Computed values

Q: What does r2SCAN+D3(BJ) give for ZrNbSe4 (space group P2/m)?
A: The mean spacing of the layers is 6.186 Å.

Q: What does HSE06+D3 give for CaCdI4 (space group C2/m)?
A: The mean spacing of the layers is 7.133 Å.

Task: estimate the r2SCAN+D3(BJ) result for monoclinic ZrSeTe (space group P2₁/m, no. 11).
Answer: mean spacing of the layers 6.587 Å

Q: What does r2SCAN+D3(BJ) give for monoclinic In₆TeS₂Se₃ (space group Cm, no. 8)?
A: The mean spacing of the layers is 8.507 Å.

Q: What does r2SCAN+D3(BJ) give for W2S3Te (space group Cm)?
A: The mean spacing of the layers is 6.557 Å.

Task: estimate the r2SCAN+D3(BJ) result for monoclinic TaWS₃Se (space group Cm, no. 8).
Answer: mean spacing of the layers 6.186 Å

Q: What does r2SCAN+D3(BJ) give for monoclinic IrPt₂S₆ (space group C2/m, no. 12)?
A: The mean spacing of the layers is 5.310 Å.

Task: estimate the r2SCAN+D3(BJ) result for monoclinic VSn₂Se₆ (space group C2/m, no. 12).
Answer: mean spacing of the layers 5.943 Å

Q: What does r2SCAN+D3(BJ) give for monoclinic Zr₂VTe₆ (space group C2/m, no. 12)?
A: The mean spacing of the layers is 6.647 Å.

Q: What does HSE06+D3 give for BiSb3Se4Te2 (space group Cm)?
A: The mean spacing of the layers is 10.04 Å.

Q: What does HSE06+D3 give for monoclinic Bi₂Sb₄STe₈ (space group Cm, no. 8)?
A: The mean spacing of the layers is 10.26 Å.

Q: What does HSE06+D3 give for Hf3Ti2Se10 (space group C2/m)?
A: The mean spacing of the layers is 6.273 Å.